First-principles data

formula & symmetry & case & method & result \\
\hline
anhydrite II (calcium sulfate) & - & -3% isotropic strain within the (010) plane & SCAN & calculated band gap 7.02 eV \\
HgPSe2 & R-3m, rhombohedral & - & PW91 & electronic DOS in a window of about ±0.2 eV centered on the Fermi energy 0.500 states/eV per atom; average electron speed at the Fermi level 6.685 10⁵ m/s \\
Zr3WO8 & P1, triclinic & - & CHGNet 0.3.0 (machine-learned potential) & min. optical phonon freq. at Γ (imag. as negative) 87.19 1/cm \\
Au4In7Bi & Amm2, orthorhombic & - & PET-OMat-S (machine-learned potential) & incompressibility 47 GPa \\
PbGa2H2 & P-3m1 & - & DFT-r2SCAN & formation energy 0.20 eV/atom \\
Al4NP2As & R3m, rhombohedral & - & PET-MAD-S 1.6 (machine-learned potential) & min. optical phonon freq. at Γ (imag. as negative) 74.97 1/cm \\
wurtzite zinc selenide & - & -1.2% isotropic strain within the (10-10) plane & Stillinger-Weber (force field) & strain energy 2.181 meV atom⁻¹; average in-plane stress (tensile positive) -1.300 GPa \\
LuEu2Rh3Si8 & Immm, orthorhombic & - & PBE+U & V/N 17.0 Å³ per atom \\